HSE06 on r2SCAN geometries run on amorphous InGaZnO_x (In/Ga/Zn molar ratio 2/1/3), O atom (bonded to 2 In and 2 Zn; 2.93 Å from the defect) at an O vacancy (charge 0; the missing O was bonded to 1 In, 1 Ga and 2 Zn; nearest metals Ga at 1.7 Å, In at 1.9 Å, Zn at 2.0 Å, Zn at 2.6 Å and Ga at 2.8 Å) (remark: such values missed their lab check; a learned potential made the glass; it may ionize in a larger cell; the sign means little, as η is near 1) finished: electric quadrupole coupling constant C_Q of the O-17 nucleus = -3.13 MHz
r2SCAN run on amorphous InGaZnO4 of low density (5.24 g/cm³), O atom (bonded to 1 In, 1 Ga and 1 Zn; 3.39 Å from the defect) at an O vacancy (charge 0; the missing O was bonded to 2 In, 1 Ga and 1 Zn; nearest metals Ga at 1.6 Å, Zn at 1.7 Å, In at 2.5 Å, In at 3.2 Å and Ga at 3.8 Å) (remark: such values missed their lab check; a learned potential made the glass) finished: electric quadrupole coupling constant C_Q of the O-17 nucleus = 5.23 MHz, EFG asymmetry parameter η = 0.31
HSE06 on r2SCAN geometries run on amorphous indium-zinc oxide (1:3 In:Zn), O atom (bonded to 1 In and 3 Zn; 3.22 Å from the defect) at an O vacancy holding two H (charge 0; as two H on metals; the missing O was bonded to 1 In and 3 Zn; nearest metals Zn at 1.9 Å, Zn at 2.1 Å, Zn at 2.2 Å, In at 2.3 Å and Zn at 3.0 Å) (remark: such values missed their lab check; a learned potential made the glass) finished: electric quadrupole coupling constant C_Q of the O-17 nucleus = -0.96 MHz
r2SCAN with semicore states run on amorphous InGaZnO_x (In/Ga/Zn molar ratio 2/1/1), O atom (bonded to 2 In and 1 Ga at 1.89 to 2.11 Å), melt-quench model no. 6, without defects (remark: such values missed their lab check; a learned potential made the glass) finished: electric quadrupole coupling constant C_Q of the O-17 nucleus = 3.94 MHz
LAK on r2SCAN geometries run on amorphous InGaZnO_x (In/Ga/Zn molar ratio 5/1/3), O atom (bonded to 3 In and 1 Zn; 3.74 Å from the defect) at interstitial H (charge -1; as H on metal; nearest metals Zn at 1.7 Å, In at 2.0 Å, In at 3.0 Å, Zn at 3.1 Å and In at 3.5 Å) (remark: such values missed their lab check; a learned potential made the glass; usually not the lowest form at this charge) finished: electric quadrupole coupling constant C_Q of the O-17 nucleus = 0.90 MHz
r2SCAN run on amorphous InGaZnO_x (In/Ga/Zn molar ratio 1/1/4), O atom (bonded to 1 In and 3 Zn; 3.45 Å from the defect) at interstitial H (charge -1; as a hydroxyl; nearest metals In at 2.5 Å, Zn at 2.7 Å, Zn at 2.7 Å, Zn at 2.7 Å and Zn at 2.7 Å) (remark: such values missed their lab check; a learned potential made the glass; metals trap two of the electrons, and in HSE06 such forms are almost never as stable as charge +1; includes a lasting rearrangement of the glass) finished: electric quadrupole coupling constant C_Q of the O-17 nucleus = -2.65 MHz, EFG asymmetry parameter η = 0.80
LAK on r2SCAN geometries run on amorphous InGaZnO_x (In/Ga/Zn molar ratio 5/1/6), O atom (bonded to 1 In and 3 Zn; 3.82 Å from the defect) at interstitial H (charge -1; as a hydroxyl; nearest metals Zn at 2.5 Å, In at 2.6 Å, In at 2.6 Å, Ga at 2.7 Å and Zn at 2.9 Å) (remark: such values missed their lab check; a learned potential made the glass; it may ionize in a larger cell; metals trap two of the electrons, and in HSE06 such forms are almost never as stable as charge +1) finished: electric quadrupole coupling constant C_Q of the O-17 nucleus = 1.05 MHz
HSE06 on r2SCAN geometries run on amorphous InGaZnO_x (In/Ga/Zn molar ratio 4/1/1), O atom (of a hydroxyl; neighbours Zn at 1.99 Å (which has 5 O), Ga at 2.07 Å (5 O), In at 2.24 Å (6 O); H at 1.025 Å; 1.03 Å from the defect) at interstitial H (charge +1; as a hydroxyl; nearest metals Zn at 2.3 Å, In at 2.6 Å, Ga at 2.7 Å, In at 2.7 Å and In at 2.9 Å) (remark: such values missed their lab check; a learned potential made the glass; includes a lasting rearrangement of the glass) finished: electric quadrupole coupling constant C_Q of the O-17 nucleus = -2.89 MHz, EFG asymmetry parameter η = 0.73
r2SCAN run on amorphous InGaZnO_x (In/Ga/Zn molar ratio 1/3/2), O atom (bonded to 1 In, 1 Ga and 1 Zn; 3.45 Å from the defect) at an O vacancy (charge 0; the missing O was bonded to 2 In, 1 Ga and 1 Zn; nearest metals In at 1.8 Å, In at 1.9 Å, Ga at 2.2 Å, Zn at 2.5 Å and Ga at 3.6 Å) (remark: such values missed their lab check; a learned potential made the glass) finished: electric quadrupole coupling constant C_Q of the O-17 nucleus = 4.85 MHz, EFG asymmetry parameter η = 0.68
LAK on r2SCAN geometries run on amorphous InGaZnO_x (In/Ga/Zn molar ratio 1/3/6), O atom (bonded to 1 In, 1 Ga and 1 Zn; 2.08 Å from the defect) at an O vacancy (charge +2; the missing O was bonded to 1 In, 1 Ga and 1 Zn; nearest metals Ga at 2.3 Å, Zn at 2.4 Å, In at 2.5 Å, Ga at 2.7 Å and Zn at 3.2 Å) (remark: such values missed their lab check; a learned potential made the glass) finished: electric quadrupole coupling constant C_Q of the O-17 nucleus = 4.86 MHz
HSE06 on r2SCAN geometries run on amorphous InGaZnO_x (In/Ga/Zn molar ratio 4/2/3), O atom (bonded to 2 In and 2 Zn; 3.78 Å from the defect) at interstitial H (charge -1; as a hydroxyl; nearest metals Zn at 2.3 Å, Ga at 2.3 Å, Zn at 2.6 Å, Zn at 2.7 Å and In at 2.7 Å) (remark: such values missed their lab check; a learned potential made the glass; metals trap two of the electrons, and in HSE06 such forms are almost never as stable as charge +1) finished: electric quadrupole coupling constant C_Q of the O-17 nucleus = 1.50 MHz
r2SCAN with semicore states run on amorphous InGaZnO_x (In/Ga/Zn molar ratio 3/1/1), O atom (bonded to 3 In and 1 Zn at 2.01 to 2.15 Å), melt-quench model no. 4, without defects (remark: such values missed their lab check; a learned potential made the glass) finished: electric quadrupole coupling constant C_Q of the O-17 nucleus = -1.29 MHz
LAK on r2SCAN geometries run on amorphous InGaZnO_x (In/Ga/Zn molar ratio 2/1/2), O atom (bonded to 2 In and 2 Zn; 3.43 Å from the defect) at an O vacancy holding one H (charge -1; as H on metal; the missing O was bonded to 3 In and 1 Ga; nearest metals Ga at 1.6 Å, In at 2.2 Å, In at 2.4 Å, In at 2.5 Å and Ga at 3.4 Å) (remark: such values missed their lab check; a learned potential made the glass; the structure isn't a minimum in HSE06; it may ionize in a larger cell; metals trap two of the electrons, and in HSE06 such forms are almost never as stable as charge +1) finished: electric quadrupole coupling constant C_Q of the O-17 nucleus = 2.35 MHz
r2SCAN with semicore states run on amorphous InGaZnO_x (In/Ga/Zn molar ratio 1/1/2), O atom (bonded to 2 In and 2 Zn at 1.84 to 2.12 Å), melt-quench model no. 2, without defects (remark: such values missed their lab check; a learned potential made the glass) finished: electric quadrupole coupling constant C_Q of the O-17 nucleus = 2.16 MHz
r2SCAN run on amorphous Ga-Zn oxide (Ga:Zn = 1:2), O atom (bonded to 2 Ga and 2 Zn; 3.13 Å from the defect) at interstitial H (charge -1; as H on metal; nearest metals Ga at 1.5 Å, Zn at 2.2 Å, Zn at 2.3 Å, Zn at 2.9 Å and Zn at 3.4 Å) (remark: such values missed their lab check; a learned potential made the glass; usually not the lowest form at this charge) finished: electric quadrupole coupling constant C_Q of the O-17 nucleus = 2.65 MHz, EFG asymmetry parameter η = 0.59
r2SCAN with semicore states run on amorphous InGaZnO_x (In/Ga/Zn molar ratio 10/1/1), O atom (bonded to 3 In and 1 Zn at 2.12 to 2.32 Å), melt-quench model no. 1, without defects (remark: such values missed their lab check; a learned potential made the glass; the sign means little, as η is near 1) finished: electric quadrupole coupling constant C_Q of the O-17 nucleus = 2.21 MHz